First-principles data

With HSE06+D3, we obtain for As2S3 [P-1] (uniaxially strained by +1% along [010]) a maximum first-shell S–neighbour separation r_max of 2.264 Å and a mean transverse normal strain of -0.227 %. With AM05, we obtain for TiNi7 intermetallic [P-6m2] (remark: doubtful: it includes the strain energy of another functional's geometry) a formation energy from the elements of -0.20 eV per atom.